Computed values

Ag_i in amorphous LaAlO₃, net charge +1, mean of the cells | RPA on r2SCAN's orbitals (remark: not checked against measurements; a learned potential made the glass; from 1 of 2 cells) | change from r2SCAN in the barrier to migrate 10 Å from the lowest site: 0.03 eV